DFT results

HSE06 hybrid DFT predicts that the (100) surface of Co3Ni in Pmmn (4.0 Å film) (remark: doubtful: the cells may be in different spin or electronic states, so their differences needn't come from the stated change) has a magnetization M of 1.73 Bohr magnetons per atom.
r2SCAN meta-GGA predicts that Co4Ni4Cu5Ru in Pm, No. 6 has a magnetization M of 0.74 Bohr magnetons per atom.
GGA-PBEsol gives TiTaFeCo (110) in F-43m, No. 216 (6.3 Å film) a magnetization M of 0.04 Bohr magnetons per atom.
GGA-PBEsol predicts that FeCo4Ni8 (100) in C2/m, No. 12 (3.9 Å film) has a magnetization M of 1.23 Bohr magnetons per atom.
HSE06 hybrid DFT gives a (100) film of Rh6CoPt2 (about 11 Å thick (on the ordered crystal's own axes), with Cu for the outermost Rh) a magnetization M of 0.72 Bohr magnetons per atom.
GGA-PBEsol predicts that Mn6Fe3Co2Ge in Cmmm, No. 65 has a magnetization M of 1.76 Bohr magnetons per atom.
r2SCAN meta-GGA gives the (010) surface of TaCo6Al5 in Cmmm (18.3 Å film) a magnetization M of 0.27 Bohr magnetons per atom.
r²SCAN+rVV10 predicts that CrMn3Te8 in R-3m has a magnetization M of 0.98 Bohr magnetons per atom.
r2SCAN meta-GGA predicts that FeIr2 (100) in C2/m, No. 12 (4.7 Å film) (remark: not the ground state) has a magnetization M of 1.22 Bohr magnetons per atom.
r2SCAN meta-GGA predicts that ordered Fe2Se1.5S1.5 in R32, No. 155 has a magnetization M of 1.06 Bohr magnetons per atom.
DFT-LDA gives UCoP2 (100) in P4/nmm, No. 129 (3.6 Å film) a magnetization M of 0.44 Bohr magnetons per atom.
DFT-LDA predicts that a thin (100)-oriented layer of FeSb2O6 (about 9 Å thick, with S for the outermost O) has a magnetization M of 0.44 Bohr magnetons per atom.
DFT-LDA predicts that a thin (110)-oriented layer of Ti3Sn (about 10 Å thick, with Pb for the outermost Sn) has a magnetization M of 0.10 Bohr magnetons per atom.
GGA-PBEsol predicts that ThCr2Si2-type HoFe2Si2 in I4/mmm, No. 139 has a magnetization M of 0.86 Bohr magnetons per atom.
LDA (VWN) predicts that Fe3PbGe2 in P6/mmm, No. 191 has a magnetization M of 0.55 Bohr magnetons per atom.
HISS gives SrCo2Ga2 (100) in I4/mmm, No. 139 (6.2 Å film) a magnetization M of 0.60 Bohr magnetons per atom.
r2SCAN meta-GGA gives FeCN2 (11-20) in P6_3/mmc, No. 194 (7.6 Å film) (remark: not the ground state) a magnetization M of 1.00 Bohr magnetons per atom.
PBEsol+SOC gives hexagonal U2N3 (0001) (11.3 Å film) a magnetization M of 0.51 Bohr magnetons per atom.
HSE06 hybrid DFT predicts that a (001) film of RuInO4 (about 8 Å thick (on the ordered crystal's own axes)) (remark: not the ground state) has a magnetization M of 0.28 Bohr magnetons per atom.
r2SCAN meta-GGA predicts that Pd3NiZn2 in Cmmm, No. 65 has a magnetization M of 0.12 Bohr magnetons per atom.
WC predicts that Cs2KCr3Te6 in C2/m has a magnetization M of 0.75 Bohr magnetons per atom.
vdW-DF predicts that PtNi6Zn2 (100) in C2/m, No. 12 (7.6 Å film) has a magnetization M of 0.30 Bohr magnetons per atom.
HSE06 hybrid DFT predicts that CrRh (110) in P4/mmm, No. 123 (9.2 Å film) has a magnetization M of 1.81 Bohr magnetons per atom.
HSE06 hybrid DFT predicts that MgPt4Ni4 in I4/mmm, No. 139 has a magnetization M of 0.55 Bohr magnetons per atom.